Simulation summary

When a (110)-oriented Ca₂O₈Ru₃ surface in C2/m, no. 12 (slab thickness = 5.0 Å) is calculated with GGA-PBEsol, the WF is 4.12 eV.